Calculated properties

With ωB97X-D3(BJ), we obtain for the homogeneous gas reaction in which RuH(O)F₃ and BH₃ swap ligands to yield RuH₂(O)F₂ and BH₂F (remark: a species has a lower, rearranged form) an interatomic distance R(Ru-H) of the newly created bond in the first product of 1.57 Å, a Mayer bond order of the new Ru-H bond in the first product of 0.88 and a Hirshfeld atomic charge of ruthenium in product 1 of 0.75 e.